* ordered Sn<sub>2</sub>SiTe<sub>0.5</sub>Se<sub>0.5</sub>S<sub>3</sub> [P1]: r2SCAN+rVV10 computed least direct gap 1.79 eV
* ordered LiMg<sub>0.5</sub>Cd<sub>0.5</sub>Bi [P-4m2]: HSE computed least direct gap 0.35 eV
* PdGeO4 [P2/m]: HSE computed least direct gap 1.39 eV
* Zn4Ta2O9 [P-3c1]: r²SCAN computed least direct gap 3.64 eV